Simulation summary

With r2SCAN, we obtain for the (001) surface plane of La$_2$Ag$_3$Ga in Pmm2 (outermost layer La, subsurface Ga and, on the other side, outermost layer Ag, subsurface Ag and La) a mean surface energy of 1.06 J/m² and a mean tensile surface stress averaged over directions of 0.3 N/m.